DFT results

Ga4SeS3 [C2/m], C2/m order with 50% unlike pairs; MACE-MPA-0+D3(BJ) (machine-learned potential); incompressibility 37 GPa